First-principles data

[HSE06 on r2SCAN geometries] amorphous phase of In-Ga-Zn-O with 2:2:1 cation stoichiometry, O atom (bonded to 2 In and 1 Ga; 2.95 Å from the defect) at interstitial H (charge -1; as H on metal; nearest metals Ga at 1.7 Å, Zn at 1.7 Å, In at 3.0 Å, Ga at 3.0 Å and In at 3.2 Å) (remark: such values missed their lab check; a learned potential made the glass; usually not the lowest form at this charge; includes a lasting rearrangement of the glass): ¹⁷O NMR quadrupolar coupling parameter C_Q = 5.37 MHz
[r2SCAN] amorphous phase of In-Ga-Zn-O with 4:1:1 cation stoichiometry, O atom (bonded to 3 In and 1 Ga; 2.41 Å from the defect) at an O vacancy (charge 0; the missing O was bonded to 2 In and 1 Ga; nearest metals In at 1.6 Å, In at 1.8 Å, Ga at 2.8 Å, In at 3.2 Å and In at 3.9 Å) (remark: such values missed their lab check; a learned potential made the glass; includes a lasting rearrangement of the glass): ¹⁷O NMR quadrupolar coupling parameter C_Q = 3.44 MHz, EFG asymmetry parameter η = 0.21
[r2SCAN] amorphous InGaZnO4 quenched at 3 K/ps, O atom (bonded to 1 In, 1 Ga and 2 Zn; 3.74 Å from the defect) at interstitial H (charge +1; as a hydroxyl; nearest metals Zn at 2.5 Å, In at 2.6 Å, Ga at 2.9 Å, Zn at 2.9 Å and Zn at 3.1 Å) (remark: such values missed their lab check; a learned potential made the glass; includes a lasting rearrangement of the glass): ¹⁷O NMR quadrupolar coupling parameter C_Q = -1.69 MHz, EFG asymmetry parameter η = 0.83
[r2SCAN] In-Zn-O in the amorphous phase (In:Zn at. ratio 1:3), O atom (bonded to 1 In and 3 Zn; 2.31 Å from the defect) at interstitial H (charge +1; as a hydroxyl; nearest metals Zn at 2.4 Å, Zn at 2.4 Å, Zn at 2.5 Å, Zn at 2.9 Å and Zn at 2.9 Å) (remark: such values missed their lab check; a learned potential made the glass): ¹⁷O NMR quadrupolar coupling parameter C_Q = 2.70 MHz, EFG asymmetry parameter η = 0.19
[r2SCAN with semicore states] amorphous phase of In-Ga-Zn-O with 1:1:2 cation stoichiometry, O atom (bonded to 2 Ga and 1 Zn at 1.79 to 2.11 Å), quenched sample no. 6, free of defects (remark: such values missed their lab check; a learned potential made the glass): ¹⁷O NMR quadrupolar coupling parameter C_Q = -6.24 MHz
[LAK on r2SCAN geometries] amorphous phase of In-Ga-Zn-O with 3:1:2 cation stoichiometry, O atom (bonded to 2 In, 1 Ga and 1 Zn; 3.55 Å from the defect) at interstitial H (charge -1; as a hydroxyl; nearest metals Zn at 2.3 Å, Zn at 2.5 Å, In at 2.8 Å, In at 2.8 Å and Zn at 2.9 Å) (remark: such values missed their lab check; a learned potential made the glass; it may ionize in a larger cell; metals trap two of the electrons, and in HSE06 such forms are almost never as stable as charge +1): ¹⁷O NMR quadrupolar coupling parameter C_Q = 2.25 MHz
[LAK on r2SCAN geometries] amorphous In2O3, O atom (bonded to 3 In; 3.70 Å from the defect) at an O vacancy (charge 0; the missing O was bonded to 3 In; nearest metals In at 1.7 Å, In at 2.0 Å, In at 2.6 Å, In at 3.8 Å and In at 3.8 Å) (remark: such values missed their lab check; a learned potential made the glass; it may ionize in a larger cell): ¹⁷O NMR quadrupolar coupling parameter C_Q = 4.55 MHz
[r2SCAN] In-Zn-O in the amorphous phase (In:Zn at. ratio 2:1), O atom (bonded to 4 In; 3.88 Å from the defect) at an O vacancy holding two H (charge +2; as one H on metal and a hydroxyl; the missing O was bonded to 2 In and 2 Zn; nearest metals In at 2.0 Å, Zn at 2.1 Å, In at 2.7 Å, Zn at 3.3 Å and Zn at 3.4 Å) (remark: such values missed their lab check; a learned potential made the glass; the sign means little, as η is near 1): ¹⁷O NMR quadrupolar coupling parameter C_Q = -2.09 MHz, EFG asymmetry parameter η = 0.91
[r2SCAN] amorphous In-Ga-Zn oxide (In:Ga:Zn = 1:3:2), O atom (bonded to 2 Ga and 1 Zn; 3.37 Å from the defect) at an O vacancy holding one H (charge -1; as H on metal; the missing O was bonded to 1 In, 1 Ga and 2 Zn; nearest metals Ga at 1.5 Å, Zn at 1.9 Å, Zn at 2.6 Å, In at 2.7 Å and Ga at 3.6 Å) (remark: such values missed their lab check; a learned potential made the glass; it may ionize in a larger cell; metals trap two of the electrons, and in HSE06 such forms are almost never as stable as charge +1): ¹⁷O NMR quadrupolar coupling parameter C_Q = 5.70 MHz, EFG asymmetry parameter η = 0.72
[LAK on r2SCAN geometries] amorphous In-Ga-Zn oxide (In:Ga:Zn = 2:1:1), O atom (bonded to 2 In, 1 Ga and 1 Zn at 1.88 to 2.29 Å), defect-free, quenched sample 2 (remark: such values missed their lab check; a learned potential made the glass): ¹⁷O NMR quadrupolar coupling parameter C_Q = 2.72 MHz
[r2SCAN] amorphous In-Ga-Zn oxide (In:Ga:Zn = 4:2:3), O atom (bonded to 3 Ga and 1 Zn; 4.00 Å from the defect) at interstitial H (charge -1; as a hydroxyl; nearest metals Zn at 2.7 Å, Ga at 2.7 Å, Zn at 2.7 Å, In at 2.8 Å and In at 3.0 Å) (remark: such values missed their lab check; a learned potential made the glass; metals trap two of the electrons, and in HSE06 such forms are almost never as stable as charge +1; includes a lasting rearrangement of the glass): ¹⁷O NMR quadrupolar coupling parameter C_Q = 2.43 MHz, EFG asymmetry parameter η = 0.72
[r2SCAN] amorphous In-Ga oxide (In:Ga = 1:2), O atom (bonded to 3 Ga at 1.86 to 1.95 Å), defect-free, quenched sample 1 (remark: such values missed their lab check; a learned potential made the glass): ¹⁷O NMR quadrupolar coupling parameter C_Q = 4.34 MHz, EFG asymmetry parameter η = 0.74
[r2SCAN] In-Zn-O in the amorphous phase (In:Zn at. ratio 1:1), O atom (bonded to 3 In and 1 Zn; 2.77 Å from the defect) at interstitial H (charge -1; as H on metal; nearest metals In at 1.8 Å, In at 2.0 Å, In at 2.9 Å, In at 2.9 Å and In at 3.0 Å) (remark: such values missed their lab check; a learned potential made the glass; usually not the lowest form at this charge; the sign means little, as η is near 1): ¹⁷O NMR quadrupolar coupling parameter C_Q = 2.98 MHz, EFG asymmetry parameter η = 0.91
[LAK on r2SCAN geometries] Ga-Zn-O in the amorphous phase (Ga:Zn at. ratio 1:2), O atom (bonded to 1 Ga and 3 Zn; to 3 Zn without the defect; 3.99 Å from the defect) at an O vacancy holding one H (charge -1; as H on metal; the missing O was bonded to 1 Ga and 3 Zn; nearest metals Zn at 1.5 Å, Zn at 1.6 Å, Zn at 1.8 Å, Zn at 2.0 Å and Zn at 3.3 Å) (remark: such values missed their lab check; a learned potential made the glass; metals trap two of the electrons, and in HSE06 such forms are almost never as stable as charge +1): ¹⁷O NMR quadrupolar coupling parameter C_Q = 2.52 MHz
[LAK on r2SCAN geometries] Ga-Zn-O in the amorphous phase (Ga:Zn at. ratio 5:1), O atom (bonded to 3 Ga; 2.85 Å from the defect) at an O vacancy holding two H (charge +2; as one H on metal and a hydroxyl; the missing O was bonded to 3 Ga; nearest metals Ga at 1.8 Å, Ga at 1.9 Å, Ga at 2.2 Å, Ga at 3.4 Å and Ga at 3.7 Å) (remark: such values missed their lab check; a learned potential made the glass): ¹⁷O NMR quadrupolar coupling parameter C_Q = 4.59 MHz
[LAK on r2SCAN geometries] amorphous phase of In-Ga-Zn-O with 1:1:4 cation stoichiometry, O atom (bonded to 1 In and 3 Zn; 3.82 Å from the defect) at interstitial H (charge -1; as a hydroxyl; nearest metals Zn at 2.5 Å, Zn at 2.5 Å, Zn at 2.5 Å, Zn at 2.6 Å and Zn at 3.1 Å) (remark: such values missed their lab check; a learned potential made the glass; metals trap two of the electrons, and in HSE06 such forms are almost never as stable as charge +1): ¹⁷O NMR quadrupolar coupling parameter C_Q = 1.32 MHz
[LAK on r2SCAN geometries] amorphous In-Ga-Zn oxide (In:Ga:Zn = 2:3:1), O atom (bonded to 1 In and 2 Ga; 2.64 Å from the defect) at interstitial H (charge -1; as a hydroxyl; nearest metals Zn at 2.5 Å, Ga at 2.5 Å, Ga at 2.6 Å, Ga at 2.8 Å and Ga at 3.2 Å) (remark: such values missed their lab check; a learned potential made the glass; metals trap two of the electrons, and in HSE06 such forms are almost never as stable as charge +1): ¹⁷O NMR quadrupolar coupling parameter C_Q = 5.62 MHz
[r2SCAN] amorphous In-Ga oxide (In:Ga = 1:5), O atom (bonded to 3 Ga; 3.12 Å from the defect) at an O vacancy (charge 0; the missing O was bonded to 3 Ga; nearest metals Ga at 1.5 Å, Ga at 1.6 Å, Ga at 2.2 Å, Ga at 3.5 Å and Ga at 3.9 Å) (remark: such values missed their lab check; a learned potential made the glass): ¹⁷O NMR quadrupolar coupling parameter C_Q = 4.49 MHz, EFG asymmetry parameter η = 0.23
[HSE06 on r2SCAN geometries] amorphous In-Ga-Zn oxide (In:Ga:Zn = 10:1:1), O atom (bonded to 4 In at 2.18 to 2.31 Å), defect-free, quenched sample 1 (remark: such values missed their lab check; a learned potential made the glass): ¹⁷O NMR quadrupolar coupling parameter C_Q = 1.38 MHz
[HSE06 on r2SCAN geometries] Ga-Zn-O in the amorphous phase (Ga:Zn at. ratio 1:1), O atom (bonded to 2 Ga and 2 Zn; 3.66 Å from the defect) at interstitial H (charge +1; as a hydroxyl; nearest metals Ga at 2.2 Å, Zn at 2.4 Å, Zn at 2.5 Å, Zn at 2.6 Å and Ga at 2.7 Å) (remark: such values missed their lab check; a learned potential made the glass): ¹⁷O NMR quadrupolar coupling parameter C_Q = 3.42 MHz
[LAK on r2SCAN geometries] amorphous In-Ga-Zn oxide (In:Ga:Zn = 1:2:1), O atom (bonded to 2 Ga and 2 Zn; 2.39 Å from the defect) at an O vacancy holding one H (charge +1; as H on metal; the missing O was bonded to 1 In, 1 Ga and 1 Zn; nearest metals Ga at 1.8 Å, In at 2.1 Å, Zn at 2.5 Å, Ga at 2.8 Å and Zn at 3.4 Å) (remark: such values missed their lab check; a learned potential made the glass): ¹⁷O NMR quadrupolar coupling parameter C_Q = -3.03 MHz